Computed values

Formula  Space group  Case  Theory  Remark  Result
SnGeSi2O8  Cmm2  -3% biaxial strain in the (001) plane, other dimensions held  PBEsol  -  hole eff. mass (directional harmonic avg.) 1.300 m₀; strain-induced change in total energy 30.34 meV/atom; ⟨σ∥⟩ (tension positive) -18.73 GPa
Al4SSe3  P3m1  -  PBE+D3(BJ)  -  hole eff. mass (directional harmonic avg.) 0.463 m₀
InGa2N3  P3m1  +2.4% uniaxial strain along [1-100]  PBE  -  hole eff. mass (directional harmonic avg.) 0.210 m₀
Br2Te  P4_2/mnm  -  LDA  -  hole eff. mass (directional harmonic avg.) 0.666 m₀
Cu2GaInTe4  I-4  -  PBEsol  doubtful: the gap is so narrow that the bands may be inverted  hole eff. mass (directional harmonic avg.) 0.066 m₀
BrCl2Cs3  P-6m2  -  PBE+D3  doubtful  hole eff. mass (directional harmonic avg.) 4.436 m₀
BaO  P4/nmm  -  r2SCAN  -  hole eff. mass (directional harmonic avg.) 1.643 m₀
GaTe  -  freestanding sheet  PBEsol  -  hole eff. mass (directional harmonic avg.) 0.321 m₀
sinoite (N2OSi2)  -  +2% uniaxial strain along [100], other dimensions held  LDA  -  hole eff. mass (directional harmonic avg.) 1.845 m₀
AsBiRb6  P4/mmm  at 3 GPa  PBE+D3  -  hole eff. mass (directional harmonic avg.) 0.813 m₀
O6PbSnTi2  P4/mmm  at 4.5 GPa  PBEsol  -  hole eff. mass (directional harmonic avg.) 0.376 m₀
Al2InO6Sc  P-3m1  at 6 GPa  TPSS  -  hole eff. mass (directional harmonic avg.) 1.545 m₀
AuBr2Na  R-3m  at 0.5 GPa  WC  doubtful  hole eff. mass (directional harmonic avg.) 0.955 m₀
Na3O4Sb  P-43n  -2% biaxial strain in the (111) plane  PW91  -  hole eff. mass (directional harmonic avg.) 3.077 m₀; strain-induced change in total energy 1.444 meV/atom; ⟨σ∥⟩ (tension positive) -0.719 GPa
Zr2O3S  Pmm2  -  PBE  doubtful  hole eff. mass (directional harmonic avg.) 1.280 m₀
HfO6Sr2Ti  I4/m  -  r2SCAN  doubtful  hole eff. mass (directional harmonic avg.) 1.899 m₀